First-principles data

When free holes in cubic SrSnO₃ is calculated with HSE06 with spin–orbit coupling, the Seebeck coefficient at 300 K (doping 1e+18 per cm³) is 714 μV/K, the Seebeck coefficient at 300 K (doping 1e+19 per cm³) is 516 μV/K, the Seebeck coefficient at 300 K (doping 1e+20 per cm³) is 321 μV/K and the Seebeck coefficient at 300 K (doping 1e+21 per cm³) is 142 μV/K. We ran r²SCAN with spin–orbit coupling on free holes in Cu2 Mo1 S4 (#111) (remark: The undoped crystal's own electrons and holes change the coefficient by 10 μV/K or more up to 10¹⁸ per cm³ at 900 K, and the second set's often at heavier doping and lower temperature too. Those values hang on the gap, and on giving electrons and holes the same relaxation time. r2SCAN usually makes a gap too narrow. HSE06 gives these bands a gap of 1.82 eV) and found that its highest power factor over relaxation time (300 K) is 18 ×10¹⁰ W/(m K² s), its highest power factor over relaxation time (600 K) is 41 ×10¹⁰ W/(m K² s) and its highest power factor over relaxation time (900 K) is 57 ×10¹⁰ W/(m K² s).